crystal; symmetry; system; method; result
ordered Rb0.5Li0.5Br(100) surface; Immm; slab thickness = 4.3 Å; HSE06; calculated smallest direct gap 5.485 eV
La2Au4Al3Si; P-4m2; neutral point defect Si_Au (site 1 of 3), relative to the pure elements, supercell of 30 atoms; PBEsol; formation energy 0.37 eV
HfZrPtS6; P3m1; neutral point defect V_S (site 1 of 6), simulation box of 36 atoms; r²SCAN+D3(BJ); "mean outward shift of the defect site's first shell of neighbours 0.061 Å; largest shift of a host atom 0.061 Å"
CuPd6AuSn4(10-10) surface; P-3m1; slab thickness = 11.7 Å; r2SCAN; density of states within about 0.2 eV of the Fermi level 0.396 states/eV per atom